Computed values

Crystal; Functional; r2SCAN-BTE phonon thermal conductivity at 300 K, maximised over all directions [W/m·K]
corundum-type Ga₂O₃; r2SCAN; 16.86